First-principles data

Calculations on ordered PtSe0.25S0.75 in I-42m with r2SCAN+rVV10 (remark: doubtful: it includes the strain energy of another functional's geometry) yield a ΔH_mix relative to PtS (P42/mmc) and PtSe (P42/mmc) of 16.07 meV per atom. With PET-OMAD-S (machine-learned potential), we obtain for ordered PtSe0.75S0.25 in I-42m (remark: doubtful: the cell and its end members may not have kept one structure) a ΔH_mix relative to PtS (P42/mmc) and PtSe (P42/mmc) of 12.43 meV per atom. With r2SCAN+rVV10, we obtain for ordered PtSe0.5S0.5 in Fmmm (remark: doubtful: it includes the strain energy of another functional's geometry) a ΔH_mix relative to PtS (P42/mmc) and PtSe (P42/mmc) of 23.58 meV per atom.